Calculated properties

Mg2ScPaS6 (R3)
functional: r²SCAN + SOC
VB spin splitting: 76 meV
conduction-band spin splitting: 22 meV
SOC-induced spin-splitting parameter α (conduction band): 0.12 eV Å

Cd2 O6 Rb3 Sb1 (C2/m, monoclinic)
functional: r²SCAN + SOC
VB spin splitting: 0.00 meV
valence-band spin-splitting constant: 0.00 eV Å
conduction-band spin splitting: 0.00 meV
SOC-induced spin-splitting parameter α (conduction band): 0.00 eV Å

Ca2 Na3 O6 Sb1 (Fddd, orthorhombic)
functional: r²SCAN + SOC
VB spin splitting: 0.00 meV
valence-band spin-splitting constant: 0.00 eV Å
conduction-band spin splitting: 0.00 meV
SOC-induced spin-splitting parameter α (conduction band): 0.00 eV Å

B2 H4 Li2 O8 (P21/c, monoclinic)
functional: r²SCAN + SOC
VB spin splitting: 0.00 meV
valence-band spin-splitting constant: 0.00 eV Å
conduction-band spin splitting: 0.00 meV
SOC-induced spin-splitting parameter α (conduction band): 0.00 eV Å